{"compound": "tetragonal CO₂", "space_group": "P4₂/mnm", "system": "under 4.5 GPa", "method": "HSE03", "theoretical energy band gap [eV]": 1.68}